When HfCuSi [I4/mmm, no. 139] is calculated with DFT (r2SCAN), the bulk modulus B0 is 160 GPa.